Simulation summary

## wurtzite BeO (P63mc), B on Be's site next to F on O's site, charge -1, C1 symmetry
RPBE at r2SCAN's lattice results
mean separation of the defect's boron atom from 2 neighbouring oxygen atoms: 1.541 Å
mean separation of the defect's fluorine atom from 2 neighbouring beryllium atoms: 1.588 Å